Simulation summary

Calculations on BaMo2O2(P2O7)2 (P21/c) (at 300 K) with r2SCAN+U yield a phonon frequency below which 50% of the heat is carried of 71 cm-1 and a phonon frequency below which 90% of the heat is carried of 274 cm-1.